Within r²SCAN on r²SCAN+rVV10 geometries, a surface Ir atom (bonded to 9 Ir, and to C of the adsorbate; 0.1 Å above the adsorbate-free surface's top heavy atom) beside reacted Ru(EtCp)2 (split into C14H17Ru (on Ir) and H (on Ir)) on pristine iridium (111) substrate (coverage 0.98 per nm²) (remark: other products may be lower) is found to have a ground-state Bader charge of Ir of 0.05 e and an atoms-in-molecules (AIM) charge on Ir with the core vacancy present and its charge counted of -0.12 e.